Within HSE06, nickel ad-atom on a single freestanding sheet of 2H-phase MoS2 is found to have a favored charge state with the Fermi energy at the gap centre of 0.00 e, a highest stable charge state of 1 e and a lower end of the range of stable charges of 0.00 e. Within r2SCAN+rVV10, Hf-for-Se substitution in a freestanding 2H-phase WSe2 monolayer is found to have a favored charge state with the Fermi energy at the gap centre of 0.00 e. substitutional Nb on the W site with an adjacent H adatom in freestanding single-layer 2H-WS2 was studied in HSE06 (remark: a charge is only barely stable), where its favored charge state with the Fermi energy at the gap centre equals 0.00 e, its highest stable charge state equals 0.00 e and its lower end of the range of stable charges equals -1 e.